Relaxed structures from a DFT study of Ru substituting for Cu at the (211) twin boundary in θ-CuAl2

They can include metastable forms and reference structures, such as a clean host or a free molecule. Learned potentials proposed many of the starting structures, and made any amorphous part.

A slab (Al96Cu47Ru), relaxed in r2SCAN with the first 24 atoms held:
144
Lattice="6.8402 -4.8015 0 1.689 9.603 0 0 0 39.64" pbc="T T F"
Cu 1.571 2.317 17.955
Cu 2.416 7.118 17.955
Al 5.417 0.649 18.338
Al 6.262 5.45 18.338
Al 0.703 0.057 18.611
Al 1.547 4.858 18.611
Al 2.96 -1.743 18.666
Al 3.805 3.059 18.666
Al 6.166 -2.003 18.966
Al 7.01 2.799 18.966
Cu 3.075 0.682 19.226
Cu 3.92 5.484 19.226
Cu 1.445 2.041 20.403
Cu 2.289 6.843 20.403
Al 4.431 -0.789 20.708
Al 5.276 4.013 20.708
Al 5.963 -3.666 20.989
Al 6.808 1.135 20.989
Al 1.511 -0.405 21.178
Al 2.356 4.396 21.178
Al 3.778 1.839 21.382
Al 4.623 6.64 21.382
Cu 6.763 -1.296 21.505
Cu 7.607 3.505 21.505
Cu 7.087 2.913 6.444
Cu 6.298 -1.918 6.47
Al 3.326 1.049 6.828
Al 6.14 0.547 6.879
Al 7.046 5.337 6.938
Al 4.174 5.958 6.898
Al 2.567 8.348 6.984
Al 1.697 3.53 7.057
Al 4.054 -1.573 7.223
Al 4.889 3.201 7.29
Cu 0.906 1.203 7.443
Cu 1.683 6.065 7.36
Ru 3.265 4.511 8.648
Cu 2.394 -0.295 8.712
Al 6.238 -2.139 8.97
Al 7.134 2.676 8.957
Al 4.823 0.502 9.274
Al 5.623 5.315 9.291
Al 2.431 2.192 9.408
Al 3.212 6.938 9.409
Al 0.071 0.043 9.643
Al 0.953 4.82 9.623
Cu 3.913 -1.77 9.865
Cu 4.828 2.963 9.902
Cu 5.377 -3.267 11.076
Cu 6.29 1.524 11.066
Al 3.264 4.532 11.209
Al 2.404 -0.261 11.257
Al 0.89 2.395 11.579
Al 1.764 7.204 11.614
Al 5.403 -0.79 11.69
Al 6.276 4.003 11.709
Al 3.934 1.859 12.006
Al 4.733 6.678 11.998
Cu 0.071 0.08 12.22
Cu 0.905 4.866 12.232
Cu 2.416 3.407 13.361
Cu 3.248 8.223 13.399
Al 5.406 -3.171 13.606
Al 6.265 1.62 13.62
Al 3.901 -0.519 13.926
Al 4.747 4.275 13.918
Al 1.566 1.1 14.002
Al 2.423 5.882 14.002
Al 6.897 -1.043 14.346
Al 7.737 3.764 14.342
Cu 3.913 1.945 14.547
Cu 4.755 6.751 14.547
Cu 6.231 5.307 15.746
Cu 5.389 0.505 15.751
Al 2.405 3.464 15.902
Al 3.254 8.27 15.918
Al 6.88 -3.412 16.193
Al 7.727 1.391 16.194
Al 4.511 -1.821 16.407
Al 5.357 2.986 16.407
Al 3.059 0.782 16.671
Al 3.901 5.578 16.672
Cu 6.895 -0.931 16.89
Cu 7.739 3.874 16.893
Cu 5.306 0.255 22.736
Cu 6.152 5.056 22.737
Al 1.437 2.012 22.946
Al 2.281 6.813 22.946
Al 5.289 -2.232 23.384
Al 2.982 -0.616 23.352
Al 6.133 2.57 23.385
Al 3.827 4.186 23.352
Al 7.615 -0.131 23.689
Al 8.461 4.672 23.689
Cu 3.784 1.71 23.921
Cu 4.628 6.512 23.922
Cu 2.276 3.174 25.079
Cu 3.119 7.975 25.079
Al 5.281 0.171 25.29
Al 6.126 4.974 25.29
Al 6.778 -2.48 25.612
Al 7.623 2.321 25.614
Al 2.281 0.708 25.734
Al 3.125 5.51 25.734
Al 3.784 -1.954 26.025
Al 4.629 2.848 26.024
Cu 7.62 -0.155 26.24
Cu 8.465 4.647 26.241
Cu 5.281 -3.49 27.416
Cu 6.125 1.311 27.416
Al 2.284 3.127 27.643
Al 3.128 7.927 27.643
Al 6.115 -1.159 28.04
Al 3.775 0.471 27.961
Al 6.96 3.643 28.041
Al 4.619 5.272 27.961
Al 0.791 0.982 28.366
Al 1.634 5.783 28.366
Cu 3.778 -2.001 28.564
Cu 4.623 2.801 28.564
Cu 2.296 -0.527 29.791
Cu 3.141 4.275 29.791
Al 5.292 -3.509 29.98
Al 6.137 1.292 29.98
Al 0.777 3.424 30.21
Al 1.622 8.225 30.211
Al 3.146 1.789 30.334
Al 3.992 6.59 30.335
Al 4.648 -0.866 30.666
Al 5.493 3.936 30.665
Cu 0.772 0.962 30.916
Cu 1.616 5.764 30.916
Cu 6.135 -2.362 32.164
Cu 6.98 2.44 32.164
Al 2.433 -0.304 32.392
Al 3.277 4.497 32.391
Al 6.933 -0.047 32.587
Al 4.588 1.696 32.649
Al 7.778 4.755 32.588
Al 5.431 6.498 32.651
Al 1.741 2.346 32.753
Al 2.586 7.148 32.752
Cu 4.656 -0.752 33.155
Cu 5.5 4.05 33.154

A slab (Al96Cu47Ru), relaxed in r2SCAN with the first 24 atoms held:
144
Lattice="6.8402 -4.8015 0 1.689 9.603 0 0 0 39.64" pbc="T T F"
Cu 1.571 2.317 17.955
Cu 2.416 7.118 17.955
Al 5.417 0.649 18.338
Al 6.262 5.45 18.338
Al 0.703 0.057 18.611
Al 1.547 4.858 18.611
Al 2.96 -1.743 18.666
Al 3.805 3.059 18.666
Al 6.166 -2.003 18.966
Al 7.01 2.799 18.966
Cu 3.075 0.682 19.226
Cu 3.92 5.484 19.226
Cu 1.445 2.041 20.403
Cu 2.289 6.843 20.403
Al 4.431 -0.789 20.708
Al 5.276 4.013 20.708
Al 5.963 -3.666 20.989
Al 6.808 1.135 20.989
Al 1.511 -0.405 21.178
Al 2.356 4.396 21.178
Al 3.778 1.839 21.382
Al 4.623 6.64 21.382
Cu 6.763 -1.296 21.505
Cu 7.607 3.505 21.505
Cu 6.272 -1.975 6.479
Cu 7.116 2.826 6.478
Al 3.359 1.126 6.885
Al 4.204 5.928 6.885
Al 6.203 0.474 6.983
Al 7.048 5.276 6.982
Al 1.706 3.533 7.053
Al 2.55 8.335 7.054
Al 4.051 -1.525 7.245
Al 4.896 3.276 7.245
Cu 0.911 1.218 7.472
Cu 1.756 6.02 7.472
Cu 2.389 -0.259 8.721
Cu 3.234 4.542 8.72
Al 6.266 -2.082 8.969
Al 7.11 2.719 8.969
Al 4.764 0.567 9.301
Al 5.609 5.369 9.301
Al 2.396 2.202 9.424
Al 3.24 7.003 9.425
Al 0.068 0.074 9.655
Al 0.913 4.876 9.654
Cu 3.915 -1.748 9.847
Cu 4.76 3.054 9.848
Cu 5.395 -3.219 11.072
Cu 6.24 1.583 11.072
Al 2.408 -0.238 11.269
Al 3.253 4.564 11.268
Al 0.891 2.425 11.59
Al 1.736 7.227 11.591
Al 5.387 -0.747 11.685
Al 6.231 4.054 11.686
Al 3.902 1.904 11.992
Al 4.747 6.705 11.992
Cu 0.053 0.095 12.217
Cu 0.897 4.896 12.217
Cu 2.397 3.426 13.381
Cu 3.241 8.228 13.383
Al 5.398 -3.161 13.615
Al 6.243 1.64 13.616
Al 3.895 -0.514 13.93
Al 4.739 4.287 13.931
Al 1.565 1.103 13.998
Al 2.41 5.904 13.999
Al 6.888 -1.027 14.345
Al 7.732 3.774 14.344
Cu 3.902 1.956 14.552
Cu 4.747 6.758 14.552
Cu 5.386 0.509 15.749
Cu 6.231 5.311 15.749
Al 2.401 3.474 15.912
Al 3.245 8.276 15.912
Al 6.879 -3.413 16.192
Al 7.723 1.389 16.192
Al 4.513 -1.815 16.406
Al 5.357 2.987 16.404
Al 3.059 0.782 16.673
Al 3.903 5.582 16.673
Cu 6.894 -0.931 16.895
Cu 7.739 3.871 16.895
Cu 5.307 0.257 22.737
Cu 6.149 5.055 22.738
Al 1.436 2.012 22.947
Al 2.277 6.813 22.946
Al 5.286 -2.231 23.378
Al 2.984 -0.618 23.354
Al 6.142 2.569 23.394
Al 3.827 4.182 23.351
Al 7.615 -0.131 23.693
Al 8.46 4.67 23.689
Cu 3.789 1.708 23.929
Cu 4.626 6.51 23.927
Cu 2.279 3.169 25.078
Cu 3.116 7.972 25.077
Al 5.288 0.171 25.296
Al 6.129 4.971 25.29
Al 6.773 -2.484 25.599
Al 7.623 2.315 25.628
Al 2.284 0.701 25.738
Al 3.123 5.506 25.741
Al 3.786 -1.947 26.025
Al 4.641 2.842 26.036
Cu 7.623 -0.172 26.248
Cu 8.472 4.649 26.243
Cu 5.285 -3.489 27.404
Cu 6.136 1.299 27.441
Al 2.302 3.099 27.634
Al 3.113 7.916 27.645
Al 4.641 5.242 27.948
Al 6.107 -1.166 28.041
Al 3.779 0.444 27.964
Al 6.969 3.639 28.028
Al 1.653 5.753 28.348
Al 0.788 0.967 28.384
Cu 3.769 -2.019 28.558
Cu 4.638 2.772 28.573
Cu 2.255 -0.576 29.799
Cu 3.184 4.233 29.783
Al 5.292 -3.511 29.979
Al 6.163 1.29 30.056
Al 0.79 3.384 30.199
Al 3.152 1.74 30.32
Al 4.035 6.55 30.342
Al 1.542 8.188 30.264
Al 4.65 -0.882 30.646
Al 5.527 3.914 30.714
Cu 0.782 0.939 30.947
Cu 1.686 5.702 30.853
Cu 6.147 -2.355 32.178
Ru 6.966 2.443 32.205
Al 2.48 -0.325 32.395
Al 3.279 4.522 32.379
Al 7.043 -0.031 32.646
Al 7.729 4.772 32.62
Al 4.599 1.732 32.681
Al 1.772 2.357 32.722
Al 5.378 6.569 32.707
Al 2.525 7.144 32.782
Cu 4.71 -0.723 33.16
Cu 5.439 4.147 33.267
